| crystal | case | functional | remark | C_Q (e²qQ/h) of ¹⁷O [MHz] | η (EFG) |
|---|---|---|---|---|---|
| amorphous-phase InGaZnO₄ | O atom (bonded to 1 In, 1 Ga and 1 Zn; 3.23 Å from the defect) at an O vacancy (charge +2; the missing O was bonded to 3 In; nearest metals In at 2.1 Å, In at 2.2 Å, In at 2.2 Å, Zn at 3.0 Å and In at 3.2 Å) | r²SCAN | such values missed their lab check; a learned potential made the glass | 5.05 | 0.15 |